DFT results

a Σ11(113) grain boundary in Co with N in hole 1, in a 2-fold cell; r²SCAN+rVV10 (mesh ang: 32); energy of segregation per defect: -0.66 eV; GB energy: 0.0600 J m-2